Computed values

a 6-atom Rh cluster on monolayer 1T-PtSe2 (lowest form found, unreacted with the surface) was studied in r²SCAN+rVV10 (remark: this method missed its lab check; rests on an intact structure that is metastable against reacting with the surface), where its island binding energy per atom with respect to well-separated adatoms (> 0 if bound) equals 0.85 eV, its detachment energy of one atom to an isolated adatom equals 1.17 eV, its formation energy per atom with respect to bulk metal equals 2.00 eV, its energy released per atom on forming the adsorbed cluster from free gas-phase atoms (positive if exothermic) equals 3.79 eV, its fragmentation energy into adsorbed clusters of 4 and 2 atoms equals 1.97 eV and its fragmentation energy into adsorbed clusters of 3 and 3 atoms equals 2.34 eV.

the gas-phase reaction Al(N(CH3)2)2(EtCp) → Al(N(CH3)2)(EtCp) + N(CH3)2 was studied in r²SCAN-D4//PBE0-D3(BJ) (remark: not checked against measurements), where its molar enthalpy of reaction at 298 K equals 323.7 kJ/mol.

Within transition-state theory on optB88-vdW//r²SCAN+rVV10, the reaction [C5H7O2]* + Hf(NEtMe)4 → NEtMe* + [C5H7O2]Hf(NEtMe)3 (Hf(NEtMe)4 = tetrakis(ethylmethylamido)hafnium) at a full inhibitor layer of acetylacetone (enol) (bound by Hacac + NH2* → C5H7O2* + NH3; 3.4 per nm²) on a-Si3N4 with 4.3 NH2/nm² and 4.3 NH/nm² (1.16 nm² slab cell, gas phase at 10 Pa) (remark: not checked against measurements; from a constrained structure, not a true saddle; its edge-sharing tetrahedra may be unusually reactive; one patch of a glass that a learned potential made; other bonds change too; the slab has a lower form; with estimated vibrations) is found to have an Arrhenius parameter Ea for the rate constant from the adsorbed state at 250 °C of 5.84 eV, a log10(k/s⁻¹) from the adsorbed state at 250 °C of -43.2 and a log10 γ (γ = reaction probability per collision) at 250 °C of -54.7.

B2H6 on the bare (111) surface of bixbyite In2O3 (0.56 intact molecules per nm²) was studied in HSE06-D3//r²SCAN+rVV10 (remark: not checked against measurements; at best metastable, as a reacted form is lower in r2SCAN+rVV10), where its binding energy to the surface (negative if bound) equals -0.60 eV.

Within r²SCAN on r²SCAN+rVV10 geometries, a C atom (in C9H24N3Zr; bonded to 3 H and C; one of 3 alike) of the adsorbed product of the step O-H* + Zr(NEtMe)4 → O-Zr(NEtMe)3* + HNEtMe on monoclinic ZrO2(-111) hydroxylated to 4.5 bridged OH groups/nm² (adsorbed at an areal density of 0.75/nm²) (remark: the product may have lower forms) is found to have a Bader charge on C in the ground state of -0.02 e, a final-state Bader charge of C, including the core-hole charge of -1.12 e, a Bader electron gain ΔN of the adsorbate in response to core ionization (overestimates the transferred charge) of 0.13 and a range (max − min) of C 1s shifts over like atoms in the initial-state approximation of 0.35 eV.

the second transition state in the aqueous oxidation of the Si-H bond of SiH-H on an edge of a ten-atom cage cut from silicon and capped with H, as on a (100) face (a cluster model of silicon) by H2O2 (3 further explicit waters, etchant at 1 mol/L, multistep oxidation; at this point: H-O forms, Si-H breaks and O-O breaks) was studied in B3LYP-D4/C-PCM, where its interatomic distance r(Si-H) for the bond to the departing group equals 1.550 Å and its magnitude of the imaginary vibrational frequency equals 544 cm⁻¹.

the aqueous cleavage of the Si-C bond of Si(OH)3-CH=CH2 (a cluster model of a low-k film, as made or after a plasma) by OH⁻ (3 extra explicit H2O, [etchant] = 1 M, associative pathway) was studied in ωB97M-V/SMD//B3LYP-D4 (remark: this method missed its lab check), where its Gibbs free energy of the reactant complex relative to the separated reactants at 25 °C equals -7.5 kJ/mol, its ΔG_TS1 relative to the sum of the isolated reactants (Si–O bond making, T = 25 °C) equals 47.7 kJ/mol, its ΔG(separated reactants → intermediate adduct) at 25 °C equals 27.1 kJ/mol, its Gibbs free energy of TS2 (Si–C bond cleavage with H transfer) relative to the separated reactants at 25 °C equals 99.2 kJ/mol and its ΔG(separated reactants → product complex) at 25 °C equals -99.7 kJ/mol.

Within HSE, interstitial Na in Si2N2O (Cmc21) (in the lowest form on its migration path) (remark: not checked against measurements) is found to have a relaxation volume of the defect with charge +1, electron chemical potential at the VBM of 0.0 Å^3 and a relaxation volume for q = +1, EF at the CBM of 9.3 Å^3.